First-principles data

| Compound | Method | Remark | Electron barrier [eV] | Hole barrier [eV] |
|---|---|---|---|---|
| Y(0001) contact to single-layer Bi$_{2}$Te$_{3}$ | r²SCAN+rVV10 with HSE06 band edges | the sheet didn't stay whole; this method failed a lab check: a barrier's change between two contacts, against spectra | -0.739 | 1.177 |
| Ag(111) contact to single-layer Bi$_{2}$Se$_{3}$ | r²SCAN+rVV10 with HSE06 band edges | this method failed a lab check: a barrier's change between two contacts, against spectra | -1.011 | 1.783 |